{"compound": "Gd2Mn2O7", "space_group": "Fd-3m", "method": "DFT (r2SCAN)", "formation enthalpy [eV per atom]": -2.9}
{"compound": "eta-Zn3Ti3O", "method": "r2SCAN+rVV10", "formation enthalpy [eV per atom]": -1.1}
{"compound": "rhombohedral Ba4O3", "space_group": "R-3m", "method": "rev-vdW-DF2", "formation enthalpy [eV per atom]": -2.3}
{"compound": "tetragonal Mn2SrAs2", "space_group": "I4/mmm", "method": "DFT (r2SCAN)", "formation enthalpy [eV per atom]": -0.9}
{"compound": "hexagonal ZnCu6Ge", "space_group": "P-6m2", "method": "optB86b-vdW", "formation enthalpy [eV per atom]": 0.0}
{"compound": "tetragonal WZrO4", "space_group": "I4_1/amd", "method": "r2SCAN+U", "formation enthalpy [eV per atom]": -2.9}
{"compound": "NaCu11Nb4Te16", "space_group": "I-42m", "method": "HSEsol", "formation enthalpy [eV per atom]": -0.4}
{"compound": "népouite (Ni3Si2O9H4)", "space_group": "P31m", "method": "DFT (r2SCAN)", "formation enthalpy [eV per atom]": -1.8}
{"compound": "rhombohedral SnSr4O6", "space_group": "R-3c", "method": "DFT (r2SCAN)", "formation enthalpy [eV per atom]": -2.7}
{"compound": "Cr4Sn3Ge(PO4)8", "space_group": "Cm", "method": "r2SCAN+U", "formation enthalpy [eV per atom]": -2.2}
{"compound": "rhombohedral Sn2Cu17", "space_group": "R-3m", "method": "DFT (r2SCAN)", "formation enthalpy [eV per atom]": 0.1}
{"compound": "monoclinic V8ZnCa7O16", "space_group": "C2/m", "method": "DFT (r2SCAN)", "formation enthalpy [eV per atom]": -2.6}